First-principles data

compound & symmetry & system & functional & theoretical largest spacing between adjacent energy levels near the Fermi level [eV] & theoretical electronic gap between occupied and empty levels [eV] \\
\hline
GeSi2N4 & Imma & neutral silicon vacancy (4-fold site), 56-atom host supercell & DFT-r2SCAN & 1.717 & 0.000 \\